DFT results

gaseous Ru(NMe2)⁻, triplet, anion of: (dimethylamido)ruthenium by ωB97M-V//ωB97X-D3(BJ) (remark: the singlet is spin-contaminated, so the true gap is probably about twice this; spin-contaminated) => singlet–triplet electronic energy gap (E_S − E_T) 0.45 eV
BeI + I⁻ channel of DEA to gaseous BeI₂ by CCSD(T)//ωB97X-D3(BJ) (remark: not checked against measurements) => thermodynamic threshold energy at 0 K 1.03 eV